First-principles data

InGaZnO4 (P2/m), Ir on Ga's site, Ga and Zn ordered in rows, charge +3, spin 1/2, about Cs symmetry, nucleus: Ir with 5 O at 1.79 to 2.04 Å, part of the defect and with the most spin by r2SCAN on HSE06 geometries (remark: transition-metal guests' couplings missed their lab check; the orbital term is left out, and may be large; the isotropic part lacks core polarization; in a test radical the isotropic part was over 25% off the all-electron value) => axial ¹⁹³Ir hyperfine coupling b (A∥ = a + 2b) -15.5 MHz